Formula, Space group, Theory, Remark, ΔE_mix vs. Immm Pb₄CdTe₅ and Immm Pb₄CdS₅ [meV atom⁻¹]
orthorhombic CdPb₄S₃Te₂, "Immm, orthorhombic", MACE-MPA-0 (machine-learned potential), doubtful: the cell and its end members may not have kept one structure, 30.22